AuIn2Ga (R3m, #160) by r2SCAN meta-GGA → Im ε_inter at ħω = 3 eV 9.5, Im ε_inter at ħω = 5 eV 2.5
ScMo4 (I4/m, #87) by r2SCAN meta-GGA → Im ε_inter at ħω = 3 eV 27, Im ε_inter at ħω = 5 eV 15
YPt2AlSi (P4/nmm) by r2SCAN meta-GGA → Im ε_inter at ħω = 3 eV 6.8, Im ε_inter at ħω = 5 eV 8.6
CeOs2Si2 (I4/mmm, #139) by r2SCAN meta-GGA → Im ε_inter at ħω = 0.5 eV 44, Im ε_inter at ħω = 0.75 eV 33, Im ε_inter at ħω = 1 eV 43, Im ε_inter at ħω = 1.25 eV 28, Im ε_inter at ħω = 1.5 eV 19, Im ε_inter at ħω = 2 eV 15
AuSn3Se2 (I4/mmm, #139) by r2SCAN+rVV10 → Im ε_inter at ħω = 0.5 eV 27, Im ε_inter at ħω = 0.75 eV 30, Im ε_inter at ħω = 1 eV 30, Im ε_inter at ħω = 1.25 eV 31, Im ε_inter at ħω = 1.5 eV 30, Im ε_inter at ħω = 2 eV 29
Ca2Cu3ZnAs4 (P-4m2, #115) by r2SCAN meta-GGA → Im ε_inter at ħω = 0.5 eV 7.5, Im ε_inter at ħω = 0.75 eV 7.9, Im ε_inter at ħω = 1 eV 8.1, Im ε_inter at ħω = 1.25 eV 5.6, Im ε_inter at ħω = 1.5 eV 5.2, Im ε_inter at ħω = 2 eV 9.3
HfNb3Mn4 (P4/mmm, #123) by r2SCAN meta-GGA → Im ε_inter at ħω = 3 eV 28, Im ε_inter at ħω = 5 eV 14
Ba2Pt4Zn3In (P-4m2, #115) by r2SCAN meta-GGA → Im ε_inter at ħω = 3 eV 11, Im ε_inter at ħω = 5 eV 4.5